According to RPBE on rescaled r²SCAN geometries, a freestanding 1.24 nm (110) film of CoSi [P2$_{1}$3] (24 atomic layers thick, Si termination on both surfaces, each cut 0.58 Å above the underlying Co/Si plane) (remark: not checked against measurements) has an excess energy over the bulk crystal (0 K) of 0.200 eV/atom and an excess energy per nominal surface area (0 K) of 1.82 J/m². At the transition-state theory on ωB97M-V//r²SCAN+rVV10 level, the reaction O-H* + Hf(OtBu)4 → O-Hf(OtBu)3* + tBuOH (Hf(OtBu)4 = tetrakis(tert-butoxo)hafnium) at a full inhibitor layer of butanethiol (bound by BuSH + OH* → C4H9S* + H2O; 3.3 per nm²), less one molecule per cell, on amorphous HfO$_{2}$ film surface with an areal OH density of 6.7/nm² (10 Pa gas pressure, 1.19 nm² cell) (remark: not checked against measurements; an unconfirmed saddle; one patch of a glass that a learned potential made; with estimated vibrations) shows a log10 of the reverse rate constant in s⁻¹ (250 °C) of 10.5 and a log10 of the reaction probability per collision (250 °C) of -1.0. According to DFT-r2SCAN, an ordered alloy with B substituting for 1 of 16 Ge atoms in Ge [Fd$\bar{3}$m] (electrically neutral F$\bar{4}$3m cell of Ge$_{15}$B, tensile test along [111], fully relaxed apart from the imposed strain) has a shortest Ge-B distance (among the unstrained crystal's neighbours, at the highest stress) of 2.15 Å, a longest Ge-B distance (among the unstrained crystal's neighbours, at the highest stress) of 2.74 Å, a shortest Ge-Ge distance (among the unstrained crystal's neighbours, at the highest stress) of 2.47 Å and a longest Ge-Ge distance (among the unstrained crystal's neighbours, at the highest stress) of 2.77 Å. At the scalar-relativistic LDA level, the isolated neutral Cu–Cs diatomic system (lowest state found, classical two-body scattering using the repulsive portion of V(R), COM collision energy) (remark: not checked against measurements) shows a momentum-transfer cross section (at 100 eV) of 4.36 Å², a momentum-transfer cross section (at 300 eV) of 2.80 Å², a momentum-transfer cross section (at 1000 eV) of 1.59 Å² and a momentum-transfer cross section (at 3000 eV) of 0.841 Å². At the r²SCAN+rVV10//rev-vdW-DF2 level, the reaction Ru(dmpd)2* → Ru(CH3C(CH)CHC(CH2)CH3)(dmpd)* + H* on Ru(0001) precovered with 3.8 NH per nm² (1.59 nm² cell, dmpd: 2,4-dimethylpentadienyl) (remark: the same calculation in rev-vdW-DF2 missed its lab check on clean surfaces' barriers; the barrier may be too low, as DFT didn't follow the whole path) shows an activation barrier from the adsorbed reactant of 0.18 eV. According to rev-vdW-DF2, Ag_4 on bare Si(100)-p(2×2) with tilted (buckled) dimers (lowest-energy structure found, unreacted with the surface) (remark: the same calculation in r2SCAN+rVV10 missed its lab check) has an energy per atom relative to the bulk metal of 0.18 eV, a binding energy per atom against free atoms (positive if bound) of 2.59 eV and an energy to split into adsorbed clusters of 2 and 2 atoms of 0.44 eV. According to DFT-HSE06, near-interfacial V_O defect with one H atom added, a-Al$_{2}$O$_{3}$ on a-InGa$_{3}$Zn$_{2}$O$_{8}$ (depth in a-InGa$_{3}$Zn$_{2}$O$_{8}$ = 4.9 Å, relative to interface 1) (remark: one site in one model; a metastable level; the glass itself may hold the carrier; the passivant doesn't stay bonded at the defect; this method missed its lab check) has a transition level above valence band of amorphous InGa3Zn2O8 (+2/+1) of 2.36 eV. At the r²SCAN (VASP) level, Sn_Ga at the (111) CTB in GaAs [F$\bar{4}$3m] (rotation-type twin, total supercell charge +1) (remark: not checked against measurements; uncertain by about 0.005 eV from the potential step across the fault) shows a segregation energy (on the site nearest the fault plane, negative if bound, from the side of the polar fault on which the guest's energy is lower) of -0.028 eV.